First-principles data

GaAl3P4 (space group P-43m), interstitial As, an ordered alloy / G0W0@r2SCAN + r2SCAN relaxation energies (remark: a charge may not be stable; a lower state may be missing; the guest may have taken a host atom's site; an unsure finite-size correction; not converged with the cell's size; not checked against measurements) / transition level above valence band (+4/+1) 0.15 eV
ordered inverse spinel Zn2SnO4 (space group #91), Cu_i center / r2SCAN with HSE06 band edges (remark: a lower state may be missing; less sure for a partly filled d or f shell; the host's gap may be too narrow) / transition level above valence band (+2/+1) 1.76 eV / transition level below conduction band (+2/+1) 1.51 eV
zinc-blende Si0.5Ge0.5, Nb_Si center, ordered alloy, ground-state structure in each charge state / DFT-r2SCAN (remark: not checked against measurements) / transition level above valence band (0/-1) 0.24 eV / pressure coefficient of the transition level's height above the valence band (0/-1) 2 meV/GPa / pressure coefficient of the transition level's depth below the conduction band (0/-1) -19 meV/GPa
AlN, W_Al center, total magnetic moment 2 μB for q = +1 and 3 μB for q = 0 / DFT-HSE06 (remark: the spin is unsure) / transition level above valence band (+1/0) 4.07 eV / transition level below conduction band (+1/0) 1.53 eV
an adatom of N on free-standing monolayer 1T-ZrSe2 / DFT-HSE06 (remark: the same atoms are lower as another defect; such values missed their lab check) / transition level above valence band (+1/0) 0.53 eV / transition level below conduction band (+1/0) 0.68 eV / transition level relative to the vacuum level (+1/0) -5.65 eV
Si, B_Si–Pt_Si pair, total magnetic moment 0 μB for q = +1 and 1 μB for q = 0 / DFT-r2SCAN (remark: this method missed its lab check) / transition level above valence band (+1/0) 0.15 eV / transition level below conduction band (+1/0) 0.62 eV
ordered AlSb0.5As0.5 (space group #115), Zn_Al center, atomically ordered alloy / r2SCAN+rVV10 with HSE06 band edges (remark: spin-orbit coupling matters here, and is left out; not converged with the cell's size; may be too deep; only probably shallow; this method missed its lab check) / transition level above valence band (0/-1) 0.17 eV / transition level below conduction band (0/-1) 1.17 eV
Rh_Pt–V_Se complex in free-standing monolayer 1T-PtSe2 / DFT-HSE06 (remark: such values missed their lab check) / transition level above valence band (+1/0) 0.27 eV / transition level below conduction band (+1/0) 1.71 eV / transition level relative to the vacuum level (+1/0) -5.87 eV / transition level above valence band (0/-1) 1.19 eV / transition level below conduction band (0/-1) 0.79 eV / transition level relative to the vacuum level (0/-1) -4.95 eV
Re on In's site in free-standing monolayer InSe / rev-vdW-DF2 (remark: such values missed their lab check) / transition level above valence band (+2/+1) -0.37 eV / transition level below conduction band (+2/+1) 1.83 eV / transition level relative to the vacuum level (+2/+1) -6.52 eV / transition level above valence band (+1/0) 0.50 eV / transition level below conduction band (+1/0) 0.96 eV / transition level relative to the vacuum level (+1/0) -5.66 eV
single interstitial Mo atom in a-Ta3N5, lowest-energy site per supercell, averaged over supercells / HSE06 on r2SCAN geometries (remark: not checked against measurements; a learned potential made the glass; charge or spin leaves the guest in some cells; a charge between them is left out, as it didn't stay on the guest) / transition level above valence band (+2/0) 1.82 eV
sapphire (Al2O3), Mg_Al–Vac_O pair, total magnetic moment 0 μB for q = +1 and 1 μB for q = 0 / DFT-r2SCAN (remark: this method missed its lab check) / transition level above valence band (+1/0) 3.07 eV / transition level below conduction band (+1/0) 4.09 eV
rhombohedral Bi2Te3, Ca_Bi center / r2SCAN+rVV10 with HSE06 band edges + a hydrogenic model with r2SCAN's band mass (remark: spin-orbit coupling matters here, and is left out; this method missed its lab check) / transition level above valence band (0/-1) 0.00 eV / transition level below conduction band (0/-1) 0.84 eV
YAG (Y3Al5O12), Fe_Al center, at the 24d position, 4 × O at ⟨d⟩ = 1.77 Å / r2SCAN with HSE06 band edges (remark: less sure for a partly filled d or f shell; the host's gap may be too narrow; this method missed its lab check) / transition level above valence band (+2/+1) 0.93 eV / transition level below conduction band (+2/+1) 5.32 eV / transition level above valence band (+1/0) 1.52 eV / transition level below conduction band (+1/0) 4.73 eV / transition level above valence band (0/-1) 4.46 eV / transition level below conduction band (0/-1) 1.80 eV
MgO, Tc_Mg center, total magnetic moment 2 μB for q = +3 and 3 μB for q = +2 / DD-r2SCAN / transition level above valence band (+3/+2) 0.79 eV / transition level below conduction band (+3/+2) 7.83 eV
low quartz (SiO2), B_Si–Ge_Si pair, total magnetic moment 1 μB for q = 0 and 0 μB for q = -1 / HISS (remark: this method missed its lab check) / transition level above valence band (0/-1) 2.60 eV / transition level below conduction band (0/-1) 6.38 eV
β-Ga2O3 (space group #12), N_O–Vac_Ga pair, Ga site: 4-fold O coordination, mean distance 1.84 Å, O site: 3-fold Ga coordination, mean distance 1.87 Å, net moment 1 μB (q = +1) and 2 μB (q = 0), metastable geometry for q = +1 / DD-r2SCAN (remark: it has rearranged away from the named sites; the same atoms are lower as another defect; one charge is never the lowest (negative U)) / transition level above valence band (+1/0) 3.25 eV / transition level below conduction band (+1/0) 2.29 eV
β-Si3N4 (space group P63/m), Si on N's site next to Ti on Si's site, in its lowest form at each charge / DFT-HSE06 (remark: not checked against measurements) / transition level above valence band (+1/0) 2.55 eV / pressure coefficient of the transition level's height above the valence band (+1/0) -81 meV/GPa / pressure coefficient of the transition level's depth below the conduction band (+1/0) 95 meV/GPa
Si2CN4 (space group #41), Y_C center / DFT-HSE06 (remark: the host's gap may be too narrow; not checked against measurements) / transition level above valence band (0/-1) 2.53 eV / transition level below conduction band (0/-1) 3.25 eV
4H-SiC, Si_C–O_i pair, at a hexagonal (h) C lattice site, total spin moment 0 μB in the +2 charge state and 1 μB in the +1 charge state, a metastable rather than ground state in the +1 charge state / HISS (remark: one charge is never the lowest (negative U); this method missed its lab check) / transition level above valence band (+2/+1) 2.00 eV / transition level below conduction band (+2/+1) 1.68 eV
cubic Sc2O3, F_O–F_O pair, ground-state structure at each charge state q / DFT-HSE06 (remark: not checked against measurements) / transition level above valence band (0/-1) 5.40 eV / pressure coefficient of the transition level's height above the valence band (0/-1) 15 meV/GPa / pressure coefficient of the transition level's depth below the conduction band (0/-1) -7 meV/GPa
ordered Mg0.5Zn0.5Se (space group #115), Mo_i center, atomically ordered alloy / DFT-HSE06 (remark: a lower state may be missing; less sure for a partly filled d or f shell; a charge may not be stable; the host's gap may be too narrow; this method missed its lab check) / transition level above valence band (0/-1) 2.92 eV / transition level below conduction band (0/-1) 0.02 eV
ordered Sc0.125Al0.875N (space group #8), Pd_Sc center, atomically ordered alloy / G0W0@r2SCAN + r2SCAN relaxation energies (remark: less sure for a partly filled d or f shell; a charge may not be stable; an unsure finite-size correction; the carriers may be the host's own; the host's gap may be too narrow; not converged with the cell's size; not checked against measurements) / transition level above valence band (+3/+2) 0.13 eV
zinc-blende AlP (space group #216), Ir_Al center / G0W0@r2SCAN + r2SCAN relaxation energies (remark: spin-orbit coupling matters here, and is left out; less sure for a partly filled d or f shell; not converged with the cell's size; not checked against measurements) / transition level above valence band (+2/+1) 0.52 eV
ordered Ga0.875Al0.125As (space group #216), Pb_Al center, atomically ordered alloy / r2SCAN with HSE06 band edges (remark: spin-orbit coupling matters here, and is left out; this method missed its lab check) / transition level above valence band (+1/0) 1.32 eV / transition level below conduction band (+1/0) 0.17 eV
zinc-blende ZnS (space group #216), substitutional vanadium impurity at the zinc site, total magnetic moment 2 μB for q = +1 and 3 μB for q = 0 / DFT-HSE06 / transition level above valence band (+1/0) 1.79 eV / transition level below conduction band (+1/0) 1.59 eV
ordered Ga0.125Al0.875N (space group #8), K_Ga center, atomically ordered alloy / r2SCAN with HSE06 band edges + a polaron self-interaction correction (remark: the host's gap may be too narrow) / transition level above valence band (-1/-2) 2.57 eV / transition level below conduction band (-1/-2) 2.66 eV
fluorite CaF2, Na_Ca–H_i pair, ground-state structure at each charge state q / DFT-r2SCAN (remark: one charge would lose its carrier to a band; not checked against measurements) / transition level above valence band (+1/0) -0.19 eV / pressure coefficient of the transition level's height above the valence band (+1/0) -15 meV/GPa / pressure coefficient of the transition level's depth below the conduction band (+1/0) 82 meV/GPa
rhombohedral LaAlO3 (space group R-3c), Mn on Al's site, in its lowest form at each charge / DFT-r2SCAN (remark: not checked against measurements) / transition level above valence band (0/-1) 3.10 eV
monoclinic ZrO2 (space group P21/c), C on O's site, on the O site with 3 Zr neighbours at a mean 2.09 Å, net spin 1 μB at charge +3 and 2 μB at charge +2 / DD-r2SCAN (remark: it has rearranged away from the named sites; one charge is never the lowest (negative U); the spin is unsure) / transition level above valence band (+3/+2) 3.32 eV / transition level below conduction band (+3/+2) 2.69 eV
single interstitial Ru atom in a-GeO2, lowest-energy site per supercell, averaged over supercells / DFT-r2SCAN (remark: not checked against measurements; a learned potential made the glass) / transition level above valence band (+3/+2) 0.72 eV / transition level above valence band (+2/+1) 1.57 eV / transition level above valence band (+1/0) 2.46 eV / transition level above valence band (0/-1) 3.20 eV
an extra Ni atom in amorphous TiSi2O6, mean over cells' lowest sites / DD-PBE0 on r2SCAN geometries (remark: not checked against measurements; a learned potential made the glass) / transition level above valence band (+2/+1) 4.25 eV
GaAs, As_Ga–Zn_Ga pair, ground-state structure at each charge state q / DFT-HSE06 / transition level above valence band (0/-1) 1.07 eV / pressure coefficient of the transition level's height above the valence band (0/-1) 23 meV/GPa / pressure coefficient of the transition level's depth below the conduction band (0/-1) 94 meV/GPa